AgLuSe2 (P2_12_12_1)
functional: DFT (r2SCAN)
distance to the next valence band: 0.26 eV

ZnSrBaS3 (Pnma)
functional: r²SCAN+rVV10
distance to the next valence band: 0.00 eV

NbAuCs2S4 (Fddd)
functional: r²SCAN+rVV10
distance to the next valence band: 0.21 eV

FrLiCdSe2 (I-4m2)
functional: r²SCAN+rVV10
distance to the next valence band: 0.00 eV